Q: What does MACE-MPA-0 (machine-learned potential) give for Al2Rh [P4/mmm]?
A: The lowest ω_opt(Γ) (< 0 if imaginary) is 146.9 cm-1.

Q: What does GGA-PBEsol give for a sheet of PbO (+0.5% biaxial strain in its plane)?
A: The mean NN distance is 2.228 Å, the thickness d from the bottommost to the topmost atom is 2.702 Å, the minimum first-shell coordination distance d_min of Pb is 2.228 Å and the longest center-to-vertex distance in the Pb coordination polyhedron is 2.472 Å.

Q: What does rev-vdW-DF2 give for Mo3NbS6Se6W2 [P-62m] (uniaxially strained by +3% along [0001]) (remark: doubtful)?
A: The N(E) within ~0.4 eV of E_F is 0.207 states/eV per atom.

In the lab, NNaO3 (R-3c) shows a shear modulus of 12 GPa (nitratine, single crystal, 298 K, isotropic average), a C11 of 54.6 GPa (nitratine, single crystal, 298 K), a C12 of 18.9 GPa (nitratine, single crystal, 298 K) and a C13 of 19.3 GPa (nitratine, single crystal, 298 K).
Task: estimate the LDA result for nitratine (NNaO3).
Answer: modulus of rigidity (Hill average) 17.19 GPa, E_VRH 45.07 GPa, elastic stiffness c11 83.38 GPa, elastic stiffness c12 31.57 GPa and elastic stiffness c13 27.27 GPa